First-principles data

r²SCAN gives Sc3Al2InN6 (Cm) a mean separation ⟨d⟩ between indium and its 6 closest neighbors of 2.288 angstrom and a mean separation ⟨d⟩ between aluminum and its 6 closest neighbors of 2.146 angstrom. PBEsol predicts that In2Sc3AlN6 (Cm) has a mean separation ⟨d⟩ between indium and its 6 closest neighbors of 2.288 angstrom. r²SCAN predicts that ScIn2N3 (Immm) has a mean separation ⟨d⟩ between indium and its 6 closest neighbors of 2.320 angstrom. PBEsol predicts that Na3Y2InS6 (C2/m) has a mean separation ⟨d⟩ between indium and its 6 closest neighbors of 2.660 angstrom and a mean separation ⟨d⟩ between yttrium and its 6 closest neighbors of 2.721 angstrom. PBEsol predicts that Ga4YInAl4N10 (Pm) has a mean separation ⟨d⟩ between indium and its 6 closest neighbors of 2.279 angstrom and a mean separation ⟨d⟩ between yttrium and its 6 closest neighbors of 2.305 angstrom. PBE predicts that monoclinic InGaO3 (C2/m) has a mean separation ⟨d⟩ between indium and its 6 closest neighbors of 2.204 angstrom. PBEsol predicts that Sc2Zn2AlInO8 (Cm) has a mean separation ⟨d⟩ between indium and its 6 closest neighbors of 2.235 angstrom and a mean separation ⟨d⟩ between aluminum and its 6 closest neighbors of 2.043 angstrom. PBE predicts that Sc3In2N5 (C2/m) has a mean separation ⟨d⟩ between indium and its 6 closest neighbors of 2.335 angstrom. PBE gives ScInGa2O6 (Cm) a mean separation ⟨d⟩ between indium and its 6 closest neighbors of 2.197 angstrom and a mean separation ⟨d⟩ between scandium and its 6 closest neighbors of 2.149 angstrom. PBE gives Sc3InGaN5 (Cm) a mean separation ⟨d⟩ between indium and its 6 closest neighbors of 2.307 angstrom and a mean separation ⟨d⟩ between gallium and its 6 closest neighbors of 2.225 angstrom. PBEsol predicts that Sc4In3AlN8 (Cm) has a mean separation ⟨d⟩ between indium and its 6 closest neighbors of 2.296 angstrom. PBEsol gives Sc3AlInN5 (Cm) a mean separation ⟨d⟩ between indium and its 6 closest neighbors of 2.287 angstrom and a mean separation ⟨d⟩ between aluminum and its 6 closest neighbors of 2.142 angstrom. r²SCAN gives indium oxide (In2O3) (P21/m) a mean separation ⟨d⟩ between indium and its 6 closest neighbors of 2.235 angstrom. PBEsol gives YInSi2O7 (C2) a mean separation ⟨d⟩ between indium and its 6 closest neighbors of 2.175 angstrom and a mean separation ⟨d⟩ between yttrium and its 6 closest neighbors of 2.261 angstrom. PBEsol predicts that Y2Sc2InGaN6 (C2) has a mean separation ⟨d⟩ between indium and its 6 closest neighbors of 2.368 angstrom and a mean separation ⟨d⟩ between gallium and its 6 closest neighbors of 2.280 angstrom. PBEsol gives AlInGa2Zn2O8 (Pm) a mean separation ⟨d⟩ between indium and its 6 closest neighbors of 2.205 angstrom and a mean separation ⟨d⟩ between aluminum and its 6 closest neighbors of 2.003 angstrom.